Simulation summary

TiRhAs (space group #216), uniaxial [111] strain of +2% by HSE -> calculated band gap 1.59 eV